{"compound": "polar orthorhombic (Pca21) Hf0.5Zr0.5O2 with Ga on 12.5% of the cation sites and compensating vacancies on 3.12% of the O sites", "system": "(001) film at +2% biaxial strain, one quasi-random Hf14Zr14Ga4O62 cell, uniform polarization reversal with oxygen crossing the cation planes, through Pbcm", "method": "LDA", "remark": "not checked against measurements; the polar phase is strongly distorted; includes an atom's hop to another site", "polarization reversal barrier [meV per formula unit]": 154.1, "reaction energy of polarization switching, E_final − E_initial, without dopant rearrangement [meV per formula unit]": 17.0, "half of the polarisation reversal 2P_s along the c-axis [μC/cm2]": 76.7}
{"compound": "the aqueous equilibrium [Zn(H2O)6]²⁺ + C6H12NO4⁻ ⇌ [Zn(C6H12NO4)(H2O)2]⁺ + 4 H2O", "system": "ligand, in any protonation state: bicinate", "method": "r2SCAN-D4/SMD//B3LYP-D4 with 12 explicit outer waters", "remark": "the same calculation in ωB97M-V/SMD missed its lab check; the method's mean absolute error on like measurements is 2.9 log units", "log₁₀ K_bind (25 °C)": 10.5}
{"compound": "amorphous gallium zinc oxide with an atomic Ga:Zn ratio of 2:1", "system": "O atom (bonded to 2 Ga and 1 Zn; 2.69 Å from the defect) at interstitial H (charge -1; as H on metal; nearest metals Ga at 1.5 Å, Ga at 2.5 Å, Ga at 2.8 Å, Ga at 3.0 Å and Ga at 3.1 Å)", "method": "LAK on r2SCAN geometries", "remark": "such values missed their lab check; a learned potential made the glass; usually not the lowest form at this charge", "oxygen-17 quadrupolar coupling C_Q [MHz]": 4.53}
{"compound": "8-formula-unit perovskite BaZrO₃ cell containing 1 Bi and 1 Na in place of Ba atoms", "system": "Pm-symmetry configuration, lowest in energy of those found, stress σ = 0", "method": "r2SCAN+rVV10", "remark": "not checked against measurements", "mean zirconium–ligand distance [Å]": 2.097, "shortest Zr bond length [Å]": 2.009, "effective coordination number (ECN) of zirconium": 5.9, "maximum Zr displacement from the ideal position [Å]": 0.15, "maximum O displacement from the ideal position [Å]": 0.35}